- triclinic ICl3 (#2), at 1 GPa: LDA directionally averaged hole effective mass (harmonic mean) 2.030 m_0
- monoclinic Mg2CdZnS4 (#8), at 6 GPa: r2SCAN directionally averaged hole effective mass (harmonic mean) 0.549 m_0